{"formula": "BiRbS2", "sg": "R-3m", "xc": "the RPA on the volume (on r²SCAN's orbitals)", "equilibrium volume V0 within the random phase approximation (RPA) [Å³/atom]": 28.08}
{"formula": "Li2MgSnSe4", "sg": "I-4", "xc": "DD-RSH-CAM with spin-orbit coupling", "theoretical energy gap [eV]": 3.5, "measured": "Li2MgSnSe4 (orthorhombic): band gap 2.62 eV"}
{"formula": "silver dichromate", "sg": "P-1", "xc": "r²SCAN", "E_form [eV per atom]": -1.4, "measured": "formation enthalpy -1218 kJ/mol (298 K)"}
{"formula": "Ti3B3N", "sg": "Cmcm", "xc": "HSE", "theoretical energy gap [eV]": 0.0}
{"formula": "ZnIrHf", "sg": "Pnma", "xc": "r²SCAN", "D_calc [g cm⁻³]": 14.38, "formation energy ΔEcp relative to the most competing phases [meV/atom]": 99, "E_coh [eV per atom]": 5.71, "total density of states (TDOS) at EF [per eV per atom]": 0.35}
{"formula": "Nowotny–Juza CdLiAs", "xc": "r²SCAN", "theoretical V(dE_g/dV) [eV]": -3.50, "pressure coefficient of the energy gap (dE_g/dp) [meV per GPa]": 66.7, "theoretical derivative of the smallest direct bandgap with respect to ln V [eV]": -3.50}
{"formula": "Co2FeY2", "sg": "Immm", "case": "(013)-oriented surface", "xc": "r²SCAN", "E_surf [J/m²]": 1.4}
{"formula": "Ti2Ba3O7", "sg": "I4/mmm", "xc": "r²SCAN", "volume per atom [Å³/atom]": 14}
{"formula": "BiScSe3", "sg": "Pnma", "xc": "rev-vdW-DF2", "Debye sound velocity [km/s]": 1.85, "maximum sound velocity over all directions [km/s]": 3.69, "speed of the slowest acoustic mode in its slowest direction [km/s]": 1.36, "longitudinal acoustic impedance of the polycrystalline aggregate [MRayl]": 19.6, "minimum lattice thermal conductivity at 300 K (Cahill model) [W/m-K]": 0.40}
{"formula": "Rb4H4Te2O10·10H2O", "sg": "P-1", "xc": "r²SCAN+rVV10", "bulk modulus [GPa]": 32}
{"formula": "Mg2Si", "sg": "Fm-3m", "case": "start: r²SCAN", "xc": "GW (G0W0 from r²SCAN)", "theoretical energy gap [eV]": 0.8, "measured": "band gap 0.78 eV (0 K)"}
{"formula": "calcium oxide", "xc": "r²SCAN+rVV10", "D_calc [g cm⁻³]": 3.41, "formation energy ΔEcp relative to the most competing phases [meV/atom]": -976, "E_coh [eV per atom]": 5.81, "measured": "density 3.3 g/cm³ (lime, cubic), cohesive energy 1062.1 kJ/mol (atomization enthalpy from thermochemical formation enthalpies)"}
{"formula": "CaAl2O7B2", "sg": "R-3c", "xc": "the RPA on formation and cohesion (on r²SCAN's orbitals)", "ΔEf^RPA [eV per atom]": -3.13, "atomisation energy per atom within the random phase approximation (RPA) [eV per atom]": 6.16}
{"formula": "CoMoAs", "sg": "Pnma", "xc": "r²SCAN", "D_calc [g cm⁻³]": 9.58, "formation energy ΔEcp relative to the most competing phases [meV/atom]": 94, "E_coh [eV per atom]": 4.53, "total density of states (TDOS) at EF [per eV per atom]": 0.27}
{"formula": "FeMnCaGe2", "sg": "P4/nmm", "xc": "r²SCAN", "D_calc [g cm⁻³]": 5.47, "formation energy ΔEcp relative to the most competing phases [meV/atom]": 35, "E_coh [eV per atom]": 3.95, "total density of states (TDOS) at EF [per eV per atom]": 0.36}
{"formula": "BaLiSb", "sg": "P63/mmc", "xc": "r²SCAN", "bulk modulus [GPa]": 32}
{"formula": "Ca4PI5", "sg": "C2/m", "xc": "diffusion Monte Carlo on cohesion (with LDA's fixed nodes)", "atomisation energy per atom calculated with diffusion QMC [eV per atom]": 3.53}
{"formula": "NiGdSi2", "sg": "Cmcm", "case": "(111)-oriented surface", "xc": "r²SCAN", "E_surf [J/m²]": 1.6}
{"formula": "ZrYNaS4", "sg": "P2/m", "xc": "HSE", "theoretical energy gap [eV]": 2.0}
{"formula": "orthorhombic NiGe", "sg": "Pnma", "xc": "r²SCAN", "E_form [eV per atom]": -0.3}
{"formula": "Pb3CdSe4", "sg": "Pm-3m", "xc": "r²SCAN+rVV10", "bulk modulus [GPa]": 57}
{"formula": "MoZr2O6", "sg": "P-1", "xc": "HSE", "volume per atom [Å³/atom]": 11}
{"formula": "WMnMg2O6", "sg": "R3", "xc": "r²SCAN+U", "volume per atom [Å³/atom]": 11}
{"formula": "chalcopyrite magnesium silicon phosphide", "xc": "the RPA on formation and cohesion (on r²SCAN's orbitals)", "atomisation energy per atom within the random phase approximation (RPA) [eV per atom]": 3.67, "ΔEf^RPA [eV per atom]": -0.55}
{"formula": "CoZrP", "sg": "Pnma", "xc": "r²SCAN", "E_form [eV per atom]": -1.1}
{"formula": "ordered Mn3Ge0.5Si0.5", "sg": "P4/mmm", "case": "(001)-oriented surface", "xc": "r²SCAN", "E_surf [J/m²]": 1.8}
{"formula": "ilmenite-type lithium metaarsenate", "sg": "R-3", "xc": "diffusion Monte Carlo on cohesion (with LDA's fixed nodes, against r²SCAN)", "change in cohesive energy on going from DFT to diffusion QMC [eV per atom]": 0.06}
{"formula": "Sr4Nb4O11", "sg": "P4/mmm", "xc": "r²SCAN", "magnetic moment per atom [μB/atom]": 0.0}
{"formula": "Th6Mn23-type Co23Hf6", "xc": "r²SCAN", "D_calc [g cm⁻³]": 10.84, "formation energy ΔEcp relative to the most competing phases [meV/atom]": -26, "E_coh [eV per atom]": 5.28, "total density of states (TDOS) at EF [per eV per atom]": 0.69}
{"formula": "Al6FeGe2", "sg": "P-62m", "xc": "r²SCAN", "E_form [eV per atom]": 0.0}
{"formula": "LiCaGe2", "sg": "Pnma", "case": "(103) surface", "xc": "r²SCAN", "E_surf [J/m²]": 0.7}
{"formula": "V3P4O16", "sg": "P21/c", "xc": "r²SCAN+U", "shear modulus μ [GPa]": 37, "elastic modulus (E) [GPa]": 90}